We ran r2SCAN+rVV10 on MnAg5Te6 [C2/m] and found that its site moments (Mn) is 4.00 μB.
When FeMnN2 [R3m] is calculated with DFT (r2SCAN), the shear modulus is 55.5 GPa, the Young's modulus is 149 GPa, the Poisson ratio is 0.34, the density is 5.33 g/cm³, the hydrostatic bulk modulus is 158 GPa and the universal anisotropy index is 0.57.